We ran GGA-PBEsol on Al2SSe2 in Cc and found that its lowest Γ-point phonon frequency excluding acoustic modes (imaginary reported as negative) is 66.21 1/cm, its average ε∞ is 5.816 and its polarization-averaged long-wavelength refractive index is 2.412.
We ran GGA-PBEsol on Al3Ni in C2/m (uniaxial [100] strain of -1%) and found that its lowest Γ-point phonon frequency excluding acoustic modes (imaginary reported as negative) is 106.2 1/cm.
We ran GGA-PBEsol on HgCd4Te5 in R3m (strained +1.5% in shear between [11-20] and [0001]) and found that its lowest Γ-point phonon frequency excluding acoustic modes (imaginary reported as negative) is 17.91 1/cm.
When HgZn2LaSi in I4mm is calculated with GGA-PBEsol, the lowest Γ-point phonon frequency excluding acoustic modes (imaginary reported as negative) is 63.48 1/cm.
We ran MACE-MPA-0 (machine-learned potential) on ZrSi2O6 in C2/m and found that its lowest Γ-point phonon frequency excluding acoustic modes (imaginary reported as negative) is 144.0 1/cm.
When AlCuIr2 in P4/mmm is calculated with PET-OMAD-S (machine-learned potential), the lowest Γ-point phonon frequency excluding acoustic modes (imaginary reported as negative) is 74.76 1/cm.
When Si5C in P3m1 is calculated with GFN1-xTB (tight binding), the lowest Γ-point phonon frequency excluding acoustic modes (imaginary reported as negative) is 95.03 1/cm.
When CsIF in I4/mmm is calculated with GGA-PBEsol, the lowest Γ-point phonon frequency excluding acoustic modes (imaginary reported as negative) is 31.76 1/cm, the average ε∞ is 3.241 and the polarization-averaged long-wavelength refractive index is 1.800.
When GaPd2Sr in R-3m is calculated with HSE, the lowest Γ-point phonon frequency excluding acoustic modes (imaginary reported as negative) is 74.58 1/cm.
When Co2Pd3Mg in P-3m1 is calculated with GGA-PBEsol, the lowest Γ-point phonon frequency excluding acoustic modes (imaginary reported as negative) is 66.38 1/cm.
When Mg2PN3 in Cmc21 (+1% biaxial strain in the (100) plane) is calculated with r²SCAN, the lowest Γ-point phonon frequency excluding acoustic modes (imaginary reported as negative) is 235.5 1/cm, the average ε∞ is 3.985 and the polarization-averaged long-wavelength refractive index is 1.996.
When CuAlCo in I4mm is calculated with r²SCAN, the lowest Γ-point phonon frequency excluding acoustic modes (imaginary reported as negative) is 212.0 1/cm.